Calculated properties

Formula & Case & Method & Remark & Result \\
\hline
an Al vacancy near the interface of SiO2 on the polar faces of Al0.25Ga0.75N & 5.9 Å into the Al0.25Ga0.75N from interface 1, the metal face, (0001), of Al0.25Ga0.75N against SiO2, at a site bonded to 4 N & DFT (r2SCAN) & one site in one model; a metastable level in HSE06; the defect moves or rebonds away from this site; not converged with the cell's size; an unsure charge correction; the same calculation in HSE06 missed its lab check & ε(+3/+2) − E$_{VBM}$, Al$_{0.25}$Ga$_{0.75}$N 0.55 eV \\
interstitial H near the interface of Al2O3 on Al0.25Ga0.75N(0001) & 5.0 Å into the Al0.25Ga0.75N from interface 2, the N face, (000-1), of Al0.25Ga0.75N against Al2O3, bonded to 1 N at charge +1, bonded to 2 Al + 1 Ga at charge -1 & hybrid DFT (HSE06) & one site in one model; a metastable level; this method missed its lab check & ε(0/-1) − E$_{VBM}$, Al$_{0.25}$Ga$_{0.75}$N 1.91 eV; E$_{c}$ − E(0/-1), Al$_{0.25}$Ga$_{0.75}$N 1.80 eV; thermodynamic transition level ε(0/-1) relative to the valence band maximum of amorphous Al$_{2}$O$_{3}$ 2.95 eV; trap level (0/-1) below E$_{C}$ of a-Al$_{2}$O$_{3}$ 2.48 eV \\
Al vacancy near the interface of Si$_{3}$N$_{4}$ on polar Al$_{0.25}$Ga$_{0.75}$N surfaces & Al$_{0.25}$Ga$_{0.75}$N side of interface 1 (metal face (0001), against Si$_{3}$N$_{4}$), 5.8 Å deep, coordinated by 4 N & hybrid DFT (HSE06) & one site in one model; a metastable level; the defect moves or rebonds away from this site; this method missed its lab check & ε(+3/+2) − E$_{VBM}$, Al$_{0.25}$Ga$_{0.75}$N 1.26 eV; E$_{c}$ − E(+3/+2), Al$_{0.25}$Ga$_{0.75}$N 2.46 eV; thermodynamic transition level ε(+3/+2) relative to the valence band maximum of amorphous Si$_{3}$N$_{4}$ 0.44 eV; trap level (+3/+2) below E$_{C}$ of a-Si$_{3}$N$_{4}$ 4.01 eV \\